Calculated properties

When the decomposition of SiH₃CH₃* to SiH₂CH₃* + H* over silicon-terminated tetragonal WSi₂(112) with preadsorbed fluorine (16.9 atoms/nm²) (A = 1.24 nm²) is calculated with harmonic transition-state theory on optB88-vdW//rev-vdW-DF2 (remark: the same calculation in rev-vdW-DF2 missed its lab check on clean surfaces' barriers; the layer has a lower arrangement that the search missed; the surface itself rearranges; counts from the reactant's rearranged layer; the top may be too high, as its layer is in a higher form than the reactant's; may include a further rebuilding of the surface), the log10 of the reactive sticking coefficient at 300 °C, neglecting site blocking by the layer is -16.4.
When peroxyacetic acid/HF oxidation of the Ge-H bond in the SiGe cluster model Ge(SiH₃)₃-H, in water (3 additional explicit water molecules, 1 M preassociated etchant, single-step oxidation) is calculated with ωB97M-V/C-PCM//B3LYP-D4 (remark: this method missed its lab check; the change with temperature is unreliable; B3LYP-D4 and ωB97M-V disagree, so the saddle may be misplaced; probably too high, as this functional overestimates saddles with a long O-O bond; ωB97M-V's barriers for Ge and SiGe are far above those from measured etch rates), the base-10 logarithm of the per-bond Eyring rate in s⁻¹ at 80 °C and a pre-associated etchant concentration of 1 mol L⁻¹ is -8.9.
We ran HISS on a vacancy–calcium defect pair (Vac_Al–Ca_Al) in wurtzite aluminium nitride (overall spin moment 1 μB when the defect charge is -1, 2 μB when it is -2, metastable arrangement when it is -1) (remark: may be a broken-symmetry spin state; the pair isn't bound at some charges; this method missed its lab check) and found that its double acceptor level (-/2-) above Ev is 2.63 eV and its double acceptor level (-/2-) below Ec is 3.99 eV.
When CH₃CH₂I on (111)-oriented rhodium with a preadsorbed MeCp density of 1.9 × 10¹⁴ cm⁻² (A = 1.57 nm²) is calculated with rev-vdW-DF2, the shortest I-Rh distance (adsorbate I, surface Rh) is 2.67 Å, the d_max(C-H) within the adsorbate is 1.11 Å, the d_C–C of the adsorbed species is 1.50 Å and the C–I bond distance in the adsorbate is 2.29 Å.
We ran HSE06 on r2SCAN geometries on an In atom (neighbours O at 2.05, 2.07, 2.25, 2.33, 2.42 and 2.45 Å; nearest metal Ga at 3.09 Å; 3.94 Å from the defect) at an O vacancy (charge +1; the missing O was bonded to 2 In and 1 Ga; nearest metals Ga at 1.8 Å, In at 2.1 Å, In at 2.3 Å, In at 3.2 Å and Ga at 3.3 Å) in amorphous indium-gallium oxide (2:1 In:Ga) (remark: a learned potential made the glass; the structure isn't a minimum in HSE06; it may ionize in a larger cell; this form is never the stable one in HSE06) and found that its local s spin magnetization inside the PAW sphere is 0.006 electrons, its p-orbital spin population in the atom's PAW sphere is 0.000 electrons and its spin-up minus spin-down d occupation in the atom's PAW sphere is 0.000 electrons.
We ran HSE on W on Ti's site in rutile TiO2 in P42/mnm (net spin 1 μB at charge +1 and 2 μB at charge 0) (remark: depends on the cell's size; the host also self-traps holes; from an extrapolated curve; such barriers missed their lab check, and real ones can be far lower) and found that its classical hole capture barrier at charge 0 from the configuration coordinate diagram is 1.32 eV and its Marcus hole-capture barrier, q = 0 is 1.36 eV.
When the band of the Mo-Cl stretch of Cl bonded to Mo (mixed with the Hf-O stretch of O bonded to Hf and Mo; one mode per cell) at the reacting site before the step O-H* + O-MoO2Cl* → (O)2MoO2* + HCl (earlier: MoO2Cl2 binds at O-H and loses Cl as HCl) on OH-covered monoclinic HfO₂(-111) (2.3 terminal OH nm⁻², 2.3 bridging OH nm⁻²) (simulation cell of 1.3 nm²) is calculated with GGA-PBEsol (remark: not checked against measurements; other bonds also changed, which the equation doesn't show), the infrared intensity per cell for polarization perpendicular to the surface is 0.0 km/mol.
We ran r2SCAN+rVV10 on a nitrogen-on-tellurium substitution in rhombohedral dibismuth tritelluride in #166 (Wyckoff 6c, local environment 3 × Bi and 2 × Te, avg. neighbor distance 3.36 Å) and found that its minimum N–Bi interatomic distance in charge state -1 is 2.24 Å and its off-centre displacement of the N atom at charge -1 is 0.96 Å.
When a free-standing (201) film of 8 cation layers cut from antipolar orthorhombic (Pbca) Hf0.5Zr0.5O2 (indexed on a 10.0 × 5.2 × 5.1 Å cell, Hf and Zr in alternate planes, with 6 H2O taken up on each face per 75 Å² cell) is calculated with PBEsol on r2SCAN+rVV10 geometries (remark: the same calculation in r2SCAN+rVV10 missed its lab check), the surface energy γ (mean of both faces, relative to the crystal and free H2O at 0 K) is -0.19 J m⁻² and the total-energy change on adsorption per H₂O added to the pristine slab (negative if stabilizing) is -1.336 eV.
We ran PBEsol ΔSCF on r2SCAN+rVV10 geometries on a surface Si atom (bonded to 2 Si and Ge, and to N of the adsorbate; 0.6 Å below the adsorbate-free surface's top heavy atom) beside intact adsorbed Hf(NMe2)4 on Si₀.₅Ge₀.₅(100)-p(2×2) (clean, asymmetric-dimer model) (areal coverage of 0.82 per square nanometer) (remark: its lab check passed, but had no case like this; one random arrangement of the alloy; a bond of the surface opens) and found that its BE(Si 2p3/2) relative to E_vac of the surface prior to adsorption (single-line experimental calibration) is 104.69 eV and its ΔBE(Si 2p3/2) vs. the substrate peak is 0.39 eV.
We ran RPBE//rev-vdW-DF2 on CH₄* → CH₃* + H* on a RhAl(110) slab (Al/Rh-terminated) with a preadsorbed CH₃ coverage of 7.9 nm⁻² (A = 1.01 nm²) (remark: not checked against measurements) and found that its ΔrE for separately adsorbed species is 2.42 eV.
We ran rev-vdW-DF2 with HSE06 band edges on a selenium-on-fluorine substitution in rhombohedral aluminium trifluoride (chemical potentials referenced to the elemental phases) (remark: not checked against measurements) and found that its defect formation energy with EF halfway between the VBM and CBM is 7.68 eV and its most stable charge state with the Fermi level at midgap is 0.00 e.